DFT results

| crystal | space group | case | theory | result |
|---|---|---|---|---|
| Fe2NbTi3(1 1 0) surface | P4/mmm, no. 123 | 8.3 Å film | DFT-r2SCAN | surface energy σ 2.4 J m⁻² |
| CuAgBa2 | R3m, no. 160 | neutral vacant Ba site (Va_Ba) (site 1 of 2), 28-atom cell | DFT-r2SCAN | average DOS within approximately ±0.4 eV of the Fermi level 0.737 states/eV per atom |